DFT results

We ran r²SCAN+rVV10 on Ta4ZnPd5 (Cmmm) and found that its mean atomic volume is 15.6 Å³ per atom. We ran DFT (PBEsol) on CsRbCdMg2O4 (Cm) and found that its ε(0) is 14.1. We ran r2SCAN meta-GGA on Ti2Ge3C5 (R3m) and found that its calculated minimum direct band gap is 1.754 eV. We ran DFT (PBEsol) on CaZnOS (calcium zinc oxysulfide) (P63mc) (-1.5% uniaxial strain along [11-20]) and found that its ε(0) is 10.8. When Ta2MoIr (P4/mmm) (on the lattice of Ta2MoCo) is calculated with HSE06 hybrid DFT (remark: doubtful: differences from other cells or methods may come from unequal k-meshes, smearings or other settings), the min. optical phonon freq. at Γ (imag. as negative) is 121.1 cm⁻¹. We ran HSE06 hybrid DFT on Gd2Si2O7 (gadolinium pyrosilicate) (C2/m) and found that its electron effective mass m* is 0.53 m0. We ran r2SCAN meta-GGA on MgZn4SSe4 (R3m) and found that its a-axis lattice constant is 4.000 angstrom, its c-axis lattice parameter is 49.23 angstrom, its volumetric mass density is 4.628 g cm⁻³ and its average nearest-neighbor distance is 2.428 angstrom. When AgIn2AlF6 (Fm-3m) is calculated with DFT-LDA, the electron effective mass m* is 0.48 m0.